Simulation summary

Q: What does rev-vdW-DF2//r²SCAN+rVV10 give for the reaction Hf(OiPr)4 → Hf(OiPr)3* + OiPr* (Hf(OiPr)4 = tetraisopropoxohafnium) at a full inhibitor layer of acetic acid (bound by AcOH → C2H3O2* + ½ H2; 6.7 per nm²) on bare Cu(111) (1.48 nm² cell) (remark: not checked against measurements; a higher saddle may lie on the way; a surface atom is drawn up, over an unknown barrier; from a constrained structure, not a true saddle; the inhibitors move aside, over an unknown barrier)?
A: The transition-state energy relative to the separated reactants is 1.88 eV, the reaction barrier from the adsorbed state is 2.55 eV and the transition-state destabilization by the inhibitor (positive if raised), inhibited minus uninhibited surface at their respective best sites is 2.67 eV.

Task: estimate the transition-state theory on rev-vdW-DF2//r²SCAN+rVV10 result for the reaction LaCp3 → C15H14La* + H* (by C-H scission; LaCp3 = tris(cyclopentadienyl)lanthanum) at a full inhibitor layer of aniline (bound by aniline → C6H6N* + ½ H2; 2.7 per nm²), less one molecule per cell, on W(110) (clean surface) (cell footprint 1.48 nm², gas pressure set to 10 Pa) (remark: not checked against measurements; with estimated vibrations).
Answer: log10 of the site-normalised net rate (s⁻¹) at 150 °C, parallel reactions not considered 4.1, log10 of the site-normalised net rate (s⁻¹) at 250 °C, parallel reactions not considered 4.1 and log10 of the site-normalised net rate (s⁻¹) at 350 °C, parallel reactions not considered 4.1

Q: What does HSE06-D3(BJ)//r²SCAN+rVV10 give for the reaction MoH(C5H5)2* + H2 → MoH2(C5H5)* + CpH on amorphous HfO2 (6.7 OH per nm²) after chemisorption of molybdenocene dihydride (MoCp2H2) as O-MoH(C5H5)2* at O-H* sites with release of H2 (lateral cell area: 1.19 nm²) (remark: not checked against measurements; one patch of a glass that a learned potential made; the reference surface relaxed to a lower form)?
A: The E(adsorbed products) − E(separated reactants) is 0.42 eV, the ΔE_rxn (separated reactants → separated products) is 1.40 eV, the reaction energy from the separated reactants to the separated products, with the surface annealed is 0.81 eV and the E_des of the gaseous product is 0.99 eV.

Task: estimate the transition-state theory on optB88-vdW//r²SCAN+rVV10 result for the reaction CCTBA → Co2(CO)6* + C6H10* (CCTBA = dicobalt hexacarbonyl tert-butylacetylene) at a full inhibitor layer of butanethiol (bound by BuSH → C4H9S* + ½ H2; 5.6 per nm²) on bare TiN(100) surface (cell footprint 1.78 nm², gas pressure set to 10 Pa) (remark: not checked against measurements; a structure isn't fully relaxed; a surface atom is drawn up, over an unknown barrier; from a constrained structure, not a true saddle; its electronic state is in doubt; the final products' energy is unknown; the reference layer relaxed to a lower form; with estimated vibrations).
Answer: log10 of the site-normalised net rate (s⁻¹) at 150 °C, parallel reactions not considered -73.5, log10 of the site-normalised net rate (s⁻¹) at 250 °C, parallel reactions not considered -59.9 and log10 of the site-normalised net rate (s⁻¹) at 350 °C, parallel reactions not considered -50.6

Task: estimate the transition-state theory on optB88-vdW//r²SCAN+rVV10 result for the reaction [C8H17O3P]H* + Hf(NMe2)4 → [C8H17O3P]Hf(NMe2)3* + HNMe2 (Hf(NMe2)4 = tetrakis(dimethylamido)hafnium) at a full inhibitor layer of octylphosphonic acid (bound by OctPO3H2 → PC8H18O3* + ½ H2; 5.7 per nm²), less one molecule per cell, on bare Ru(0001) (1.57 nm² cell, gas at 10 Pa) (remark: not checked against measurements; a lower path may exist; from a constrained structure, not a true saddle; the reference layer relaxed to a lower form; with estimated vibrations).
Answer: Arrhenius activation energy of the surface reaction starting from the adsorbed state at 250 °C 5.78 eV, base-10 logarithm of the unimolecular rate constant from the adsorbed state in s⁻¹ at 250 °C -47.0 and decadic logarithm of the reaction probability per incident molecule at 250 °C -57.5

Task: estimate the optB88-vdW//r²SCAN+rVV10 result for the reaction AlHMe2 → AlC2H6* + H* (AlHMe2 = hydridodimethylaluminium) on amorphous SiO2 with 4.1 OH per nm² (1.45 nm² cell) (remark: not checked against measurements; one patch of a glass that a learned potential made; the slab has a lower form).
Answer: E(adsorbed products) − E(separated reactants) -2.26 eV